First-principles data

Compound & Case & Method & Remark & Result \\
\hline
supported Ag_3 cluster on Ru(0001) with a quarter-monolayer (2×2) adlayer of hcp-site O & lowest-energy structure found, unreacted with the surface & DFT (PBEsol) & the same calculation in r2SCAN+rVV10 missed its lab check & −E_form per atom of the adsorbed cluster, relative to isolated adatoms (positive = stable) 0.19 eV; adatom detachment energy (one atom, final state an isolated adatom) 0.41 eV; E/atom above the bulk metal 0.39 eV; binding energy per atom relative to free atoms (positive = bound) 2.70 eV \\
melt-quenched amorphous InGaZnO4 (quench rate 270 K/ps) & Zn atom (bonded to 5 O; to 4 O without the defect; 3.99 Å from the defect) at interstitial H (charge -1; as H on metal; nearest metals Zn at 1.6 Å, In at 1.8 Å, Zn at 3.0 Å, Ga at 3.2 Å and In at 3.3 Å) & LAK on r2SCAN geometries & such values missed their lab check; a learned potential made the glass; usually not the lowest form at this charge; includes a lasting rearrangement of the glass & C_Q (e²qQ/h) of ⁶⁷Zn 19.4 MHz \\
amorphous SiO2 with 4.1 OH/nm² & reaction Mo(CO)6 → Mo(CO)5* + CO at a full inhibitor layer of pivalic acid (bound by tBuCOOH + OH* → C5H9O2* + H2O; 2.8 per nm²), 1.45 nm² supercell, gas pressure 10 Pa & transition-state theory on HSE06-D3(BJ)//r2SCAN+rVV10 & not checked against measurements; one patch of a glass that a learned potential made; the slab has a lower form; with estimated vibrations & base-10 logarithm of the unimolecular rate constant from the adsorbed state in s⁻¹ at 250 °C -8.0 \\
clean (110) surface of molybdenum & MoCl5 adsorbed on a full inhibitor layer of 3-hexyne (bound by hexyne → C6H9* + ½ H2; 3.3 per nm²), 1.54 nm² supercell & transition-state theory on optB88-vdW//r2SCAN+rVV10 & not checked against measurements; each molecule is taken to wait as the bound ion; the adsorbed precursor is ionized, so this holds only at about one per cell; with estimated vibrations & kB T² d ln k_des/dT for molecular desorption at 400 °C 1.38 eV; base-10 logarithm of the rate constant for desorption of the intact molecule in s⁻¹ at 250 °C 3.5; base-10 logarithm of the rate constant for desorption of the intact molecule in s⁻¹ at 400 °C 6.5; base-10 logarithm of the rate constant for desorption of the intact molecule in s⁻¹ at 550 °C 8.4 \\